Computed values

* kesterite CZGeSe: r2SCAN meta-GGA maximum longitudinal piezoelectric stress coefficient 0.05 C/m2, longitudinal piezoelectric d constant maximised over direction 0.6 pC/N, largest shear piezoelectric strain coefficient 1.4 pC/N, magnitude of the hydrostatic piezoelectric coefficient dh 0.0 pC/N, highest longitudinal piezoelectric coefficient g 5.2 mV m/N, maximum thickness-mode electromechanical coupling coefficient k_t² 0.0 %
* Sr2ZnSnO5 (Cmc21): r2SCAN meta-GGA maximum longitudinal piezoelectric stress coefficient 1.68 C/m2, longitudinal piezoelectric d constant maximised over direction 30.7 pC/N, largest shear piezoelectric strain coefficient 29.9 pC/N, magnitude of the hydrostatic piezoelectric coefficient dh 24.4 pC/N, highest longitudinal piezoelectric coefficient g 183 mV m/N, maximum thickness-mode electromechanical coupling coefficient k_t² 25.5 %
* tetragonal CsIn₃ (I4̄m2): r2SCAN meta-GGA maximum longitudinal piezoelectric stress coefficient 0.10 C/m2, longitudinal piezoelectric d constant maximised over direction 3.5 pC/N, largest shear piezoelectric strain coefficient 11.2 pC/N, magnitude of the hydrostatic piezoelectric coefficient dh 0.0 pC/N, highest longitudinal piezoelectric coefficient g 9.8 mV m/N, maximum thickness-mode electromechanical coupling coefficient k_t² 0.1 %
* triclinic BaLaNiNbO₆ (P1): r2SCAN+U and HSE06 maximum longitudinal piezoelectric stress coefficient 1.27 C/m2, longitudinal piezoelectric d constant maximised over direction 6.7 pC/N, largest shear piezoelectric strain coefficient 10.9 pC/N, magnitude of the hydrostatic piezoelectric coefficient dh 5.1 pC/N, highest longitudinal piezoelectric coefficient g 24.0 mV m/N, maximum thickness-mode electromechanical coupling coefficient k_t² 2.5 %
* triclinic Lu₃Y₅O₁₂ (P1): r2SCAN meta-GGA maximum longitudinal piezoelectric stress coefficient 0.06 C/m2, longitudinal piezoelectric d constant maximised over direction 0.3 pC/N, largest shear piezoelectric strain coefficient 0.4 pC/N, magnitude of the hydrostatic piezoelectric coefficient dh 0.2 pC/N, highest longitudinal piezoelectric coefficient g 2.4 mV m/N, maximum thickness-mode electromechanical coupling coefficient k_t² 0.0 %
* SrMgSF2 (P4mm): r2SCAN meta-GGA maximum longitudinal piezoelectric stress coefficient 1.14 C/m2, longitudinal piezoelectric d constant maximised over direction 47.8 pC/N, largest shear piezoelectric strain coefficient 49.6 pC/N, magnitude of the hydrostatic piezoelectric coefficient dh 16.5 pC/N, highest longitudinal piezoelectric coefficient g 364 mV m/N, maximum thickness-mode electromechanical coupling coefficient k_t² 23.9 %
* rhombohedral Li₈TaNb₇O₂₄ (R3): r2SCAN meta-GGA maximum longitudinal piezoelectric stress coefficient 4.70 C/m2, longitudinal piezoelectric d constant maximised over direction 37.8 pC/N, largest shear piezoelectric strain coefficient 75.4 pC/N, magnitude of the hydrostatic piezoelectric coefficient dh 6.3 pC/N, highest longitudinal piezoelectric coefficient g 69.8 mV m/N, maximum thickness-mode electromechanical coupling coefficient k_t² 26.5 %
* CaCu2SiS4 (I-42m): r2SCAN meta-GGA maximum longitudinal piezoelectric stress coefficient 0.71 C/m2, longitudinal piezoelectric d constant maximised over direction 25.5 pC/N, largest shear piezoelectric strain coefficient 111 pC/N, magnitude of the hydrostatic piezoelectric coefficient dh 0.0 pC/N, highest longitudinal piezoelectric coefficient g 207 mV m/N, maximum thickness-mode electromechanical coupling coefficient k_t² 5.4 %
* tetragonal MgZnS₂ (P4̄m2): r2SCAN meta-GGA maximum longitudinal piezoelectric stress coefficient 0.27 C/m2, longitudinal piezoelectric d constant maximised over direction 3.6 pC/N, largest shear piezoelectric strain coefficient 6.9 pC/N, magnitude of the hydrostatic piezoelectric coefficient dh 0.0 pC/N, highest longitudinal piezoelectric coefficient g 53.3 mV m/N, maximum thickness-mode electromechanical coupling coefficient k_t² 0.9 %
* SrMg2Ga2N4 (Cm): r2SCAN meta-GGA maximum longitudinal piezoelectric stress coefficient 0.65 C/m2, longitudinal piezoelectric d constant maximised over direction 5.2 pC/N, largest shear piezoelectric strain coefficient 10.8 pC/N, magnitude of the hydrostatic piezoelectric coefficient dh 1.3 pC/N, highest longitudinal piezoelectric coefficient g 36.7 mV m/N, maximum thickness-mode electromechanical coupling coefficient k_t² 1.5 %
* tetragonal Mg₄Te₃Se (P4̄m2): r2SCAN+rVV10 and r2SCAN maximum longitudinal piezoelectric stress coefficient 0.20 C/m2, longitudinal piezoelectric d constant maximised over direction 5.1 pC/N, largest shear piezoelectric strain coefficient 9.1 pC/N, magnitude of the hydrostatic piezoelectric coefficient dh 0.0 pC/N, highest longitudinal piezoelectric coefficient g 78.1 mV m/N, maximum thickness-mode electromechanical coupling coefficient k_t² 0.9 %
* Sr2MgP2 (Cmc21): r2SCAN+rVV10 and r2SCAN maximum longitudinal piezoelectric stress coefficient 0.39 C/m2, longitudinal piezoelectric d constant maximised over direction 9.8 pC/N, largest shear piezoelectric strain coefficient 16.7 pC/N, magnitude of the hydrostatic piezoelectric coefficient dh 1.6 pC/N, highest longitudinal piezoelectric coefficient g 77.8 mV m/N, maximum thickness-mode electromechanical coupling coefficient k_t² 1.8 %